Computed values

Within r2SCAN+U, FeAlF5 in No. 71 is found to have a heat of formation of -3.29 eV/atom. ZrGeTe in No. 129 was studied in HSE06 with spin–orbit coupling, where its intrinsic a-axis conductivity per unit relaxation time (σa/τ) at T = 300 K equals 370 ×10¹⁸ per Ω m s, its intrinsic a-axis conductivity per unit relaxation time (σa/τ) at T = 600 K equals 370 ×10¹⁸ per Ω m s, its intrinsic a-axis conductivity per unit relaxation time (σa/τ) at T = 900 K equals 360 ×10¹⁸ per Ω m s, its intrinsic σ/τ along c at 300 K equals 31 ×10¹⁸ per Ω m s, its intrinsic σ/τ along c at 600 K equals 31 ×10¹⁸ per Ω m s and its intrinsic σ/τ along c at 900 K equals 31 ×10¹⁸ per Ω m s. FeAl2O4 in I41/amd (at 600 K) was studied in r2SCAN+U, where its lattice heat conductivity equals 6.8 W/mK, its monoisotopic lattice thermal conductivity equals 6.8 W/mK, its lattice thermal conductivity κL for 100 nm grains equals 5.3 W/mK, its lattice thermal diffusivity αL equals 1.8 mm²/s, its isochoric heat capacity Cv equals 3.86 MJ/(m³ K) and its heat-capacity-weighted anharmonic phonon linewidth as a percentage of frequency equals 3.2. CB electrons in YMoN3 in No. 15 was studied in r2SCAN with spin–orbit coupling, where its Seebeck coefficient α for a doping density of 1e+18/cm³ at 300 K equals -636 uV/K, its Seebeck coefficient α for a doping density of 1e+19/cm³ at 300 K equals -439 uV/K, its Seebeck coefficient α for a doping density of 1e+20/cm³ at 300 K equals -251 uV/K and its Seebeck coefficient α for a doping density of 1e+21/cm³ at 300 K equals -103 uV/K. Cs4SrSn3Se9 in No. 146 was studied in r2SCAN+rVV10 and r2SCAN, where its maximum longitudinal piezoelectric coefficient e33* equals 0.10 C/m², its maximum longitudinal piezoelectric coefficient d33* equals 3.6 pC/N, its largest shear piezoelectric strain coefficient equals 7.1 pC/N, its hydrostatic piezoelectric strain coefficient (magnitude) equals 4.0 pC/N, its largest longitudinal piezoelectric voltage constant equals 45.3 mV m/N and its largest squared thickness coupling factor equals 0.4 %. Within r2SCAN with spin–orbit coupling, electrons in TlHgCl3 in Pnma is found to have a Seebeck coefficient α for a doping density of 1e+18/cm³ at 600 K of -630 uV/K, a Seebeck coefficient α for a doping density of 1e+19/cm³ at 600 K of -432 uV/K, a Seebeck coefficient α for a doping density of 1e+20/cm³ at 600 K of -236 uV/K and a Seebeck coefficient α for a doping density of 1e+21/cm³ at 600 K of -60 uV/K. Within DFT-r2SCAN, ScSnF7 in P21 is found to have a RI for light linearly polarised in the direction θ = 87° (from z), φ = 180° (from x) of 1.518, a RI for light linearly polarised in the direction θ = 3° (from z), φ = 0° (from x) of 1.532 and a refractive index for light polarized along the b axis of 1.540. D022 TiAl3 in I4/mmm was studied in DFT-r2SCAN, where its Ti c-axis RMS displacement at 298 K equals 0.057 angstrom, its Ti RMS displacement ⊥ c at 298 K equals 0.062 angstrom, its Al c-axis RMS displacement at 298 K equals 0.080 angstrom and its Al RMS displacement ⊥ c at 298 K equals 0.073 angstrom.